{"compound": "CrScF₆", "space_group": "R-3", "method": "r2SCAN+U", "largest local moment [Bohr magnetons]": 2.41, "μ_0M_s [T]": 0.00, "energy by which FM order is favored over the best competing order [meV per magnetic atom]": 0.0}
{"compound": "ReRuCl₆", "space_group": "P-31m", "method": "r2SCAN+rVV10", "atomic volume [Å^3/atom]": 23}
{"compound": "Cu2Mn3O8", "space_group": "C2/m", "expt.": "density = 5.23 g/cm³ (monoclinic, single crystal, directly measured density, not X-ray)", "method": "DFT-r2SCAN", "theoretical density [g/cc]": 5.37, "decomposition energy ΔEd (compound minus competing phases) [meV/atom]": 31, "cohesive energy per atom [eV atom⁻¹]": 4.69}
{"compound": "PaLuO₄", "space_group": "Pmmn", "method": "DFT-r2SCAN", "formation energy [eV atom⁻¹]": -4.0}